Crystal & Symmetry & Method & Remark & Formation energy [eV/atom] \\
\hline
Ge$_2$Au$_2$Te$_5$ & P$\bar{3}$m1 & DFT-LDA & doubtful: it includes the strain energy of another functional's geometry & -0.01 \\
Mo$_5$Ge$_3$ & I4/mcm & DFT-LDA & doubtful: it includes the strain energy of another functional's geometry & -0.17 \\